Task: estimate the Boltzmann equation in r²SCAN+rVV10 result for Pb4SeS3 (space group R-3m).
Answer: ⟨Γ/ω⟩ (phonon BTE, r2SCAN, 300 K) 9.66 %

Q: What does r²SCAN give for epsilon-dititanium nitride?
A: The unscreened plasma frequency ω$_{p}$ from the r²SCAN functional is 3.95 eV, the ρ(300 K) for 8 nm × 8 nm wire from r2SCAN is 18.5 μΩ cm, the r2SCAN electron-phonon resistivity at 77 K in the Ziman approximation is 1.46 μΩ cm, the Drude mean free time of electrons at room temperature from the r2SCAN functional is 13.7 fs, the r2SCAN phonon-limited TCR at room temperature is 0.451 % per K and the resistivity anisotropy ρ$_{max}$/ρ$_{min}$ is 2.91.

Q: What does Boltzmann equation in r²SCAN, with Ge's mass set to 118.7 give for Al2 Ge1 Mg1 N4 (space group I$\bar{4}$2m, No. 121) (temperature: 300, mass of: Ge, mass: 118.7)?
A: The off-diagonal share of the phonon thermal conductivity at room temperature from r2SCAN Boltzmann transport with one atomic species assigned a different mass is 0.15 %, the relative weight of four-phonon processes in the scattering of heat-conducting phonons at room temperature after changing the mass of one atomic species (r2SCAN Boltzmann transport) is 1.4 %, the phonon MFP at 50% κ$_{L}$ accumulation at room temperature from the r2SCAN BTE with the atomic mass of one element modified is 304.4 nm, the κ$_{ph}$,a (300 K, r2SCAN BTE, modified mass for one atomic species) is 79.17 W/m-K, the b-direction κ$_{ph}$ at room temperature from the Peierls–Boltzmann equation at the r²SCAN level, with one element assigned a different atomic mass is 79.17 W/m-K and the r²SCAN Boltzmann transport lattice thermal conductivity κ$_{lat}$ along c at room temperature with an artificial mass for one element is 73.90 W/m-K.

Task: estimate the an independent-particle absorption spectrum (r²SCAN, shifted to HSE06's gap) result for SrCd2P2 (space group P-3m1).
Answer: calculated optical absorption edge minus bandgap 0.07 eV

Q: What does r²SCAN give for cobalt(II) niobate (space group P4$_{2}$/mnm, No. 136)?
A: The E$_{form}$ is -2.5 eV per atom.

Q: What does derived from AMSET without the carriers' screening of phonons (r²SCAN's bands fitted to HSE06's, with spin-orbit coupling), and from the phonons' Boltzmann equation (r²SCAN) give for orthorhombic barium dihydride?
A: The dimensionless figure of merit at 900 K, optimized over hole concentration, with the phonon thermal conductivity scaled from 300 K is 0.17.

Task: estimate the HSE result for Ag2HgSI2 (space group Cmc21).
Answer: calculated bandgap 2.3 eV

Task: estimate the GGA-PBEsol result for the (001) facet of K1 Tb1 Te4 (space group P4/nbm, No. 125).
Answer: surface energy per unit area 0.3 J m-2

Task: estimate the r²SCAN result for Hf2 Sb3 Sc3 (space group P6$_{3}$/mcm, No. 193).
Answer: modulus of elasticity in shear 51 GPa and elastic modulus (E) 129 GPa

Experimentally, HfSiO4 (amorphous) has a band gap of 6.0 eV.
Task: estimate the HSE result for zircon-type hafnium(IV) silicate.
Answer: calculated direct band gap 7.68 eV and calculated E$_{g}$^SOC 7.28 eV

Q: What does r²SCAN give for Fe4CoAl5 (space group P4/mmm)?
A: The net magnetic moment μ is 0.0 μ_B/atom.

Q: What does r²SCAN give for B3 Nb1 Ta1 (space group Cmcm, No. 63)?
A: The net magnetic moment μ is 0.0 μ_B/atom.

Q: What does r²SCAN+U give for NiTaO4 (space group I41md)?
A: The crystal density is 7.83 g/cc and the energy above the lowest-energy combination of other phases is 90 meV/atom.

Task: estimate the r²SCAN result for Au1 Dy1 In2 (space group I4/mmm, No. 139).
Answer: ξ$_{clean}$ (r²SCAN) 7355 nm, clean-limit London penetration depth (r2SCAN) 46 nm, λ$_{ep}$⟨(ħω)²⟩ with the r²SCAN functional 40 meV², ω$_{log}$ (r2SCAN) 8.3 meV and pair-breaking current density in the absence of defects 0.65 MA/cm²

Q: What does r²SCAN+D4 give for the (021) facet of Te5 Y1 (space group Cmcm, No. 63)?
A: The surface energy per unit area is 0.2 J m-2.

Q: What does an optimally tuned hybrid (PBE-based) give for Ag1 Ga1 Se3 Zn1 (space group Cm, No. 8)?
A: The optimally tuned short-range exact-exchange fraction is 32.0 % and the ⟨r²⟩ − ⟨r⟩² of the Wannier function used for tuning is 2.53 Å².